Computed values

crystal & system & theory & remark & result \\
\hline
InGaZnO$_{4}$ in the amorphous phase & O atom (bonded to 1 Ga and 2 Zn at 1.81 to 1.93 Å), pristine, quenched model 1 & DFT-r2SCAN & such values missed their lab check; a learned potential made the glass; the sign means little, as η is near 1 & ¹⁷O C_Q 3.90 MHz; electric field gradient asymmetry parameter 0.90 \\
amorphous In-Ga-Zn oxide (In:Ga:Zn = 4:1:1) & O atom (bonded to 3 In and 1 Zn; 3.12 Å from the defect) at interstitial H (charge -1; as H on metal; nearest metals In at 1.8 Å, In at 2.0 Å, In at 2.9 Å, In at 3.0 Å and Ga at 3.0 Å) & HSE06 on r2SCAN geometries & such values missed their lab check; a learned potential made the glass; usually not the lowest form at this charge & ¹⁷O C_Q 2.92 MHz \\